Simulation summary

TiMn4Ga in F-43m; PET-OMat-S (machine-learned potential); volume per atom: 12.4 Å³ per atom
Hf5Ta2C7 in C2/m; PBEsol; density of states N(E) averaged over approximately E_F ± 0.4 eV: 0.228 states/eV per atom
Ta2W2SSe7 in P3m1, Bi substituting for Se (site 3 of 7), 1 in 21; r²SCAN+D3(BJ); a-axis length: 3.359 angstrom; length of lattice vector c: 25.99 angstrom; ⟨d_NN⟩ (dopant site, 3-fold coordination): 2.879 angstrom; volumetric strain based on volume per atom: 0.999 %
YScTa2O8 in P2; r2SCAN; theoretical density: 7.054 g/cm3; average distance from each atom to its closest neighbor: 1.968 angstrom; a-axis length: 4.973 angstrom; unit-cell parameter b: 5.686 angstrom; length of lattice vector c: 5.201 angstrom; β (conventional cell): 93.24 degrees
(11-20)-oriented CoNiCu3 surface in R3m, 3.7 Å thin film; r²SCAN+rVV10 (remark: doubtful: it includes the strain energy of another functional's geometry); E_surf: 2.39 J/m^2
Sr2CoNbO6 in Fm-3m, neutral Sr vacancy, 40-atom cell; r2SCAN (remark: doubtful: the cells may be in different spin or electronic states, so their differences needn't come from the stated change); computed energy gap between occupied and unoccupied states: 0.000 eV
CsRb2Au3Sb2 in R-3m; PBEsol; hole eff. mass (directional harmonic avg.): 0.413 m0; G_VRH: 9.36 GPa; Hill Young's modulus E_H: 24.25 GPa; C11: 29.71 GPa; C12: 11.14 GPa; C13: 14.71 GPa
Mo5RuPtAl in Pmm2, neutral Pt(Mo) center (site 3 of 3), supercell of 32 atoms; r2SCAN; density of states N(E) averaged over approximately E_F ± 0.4 eV: 0.690 states/eV per atom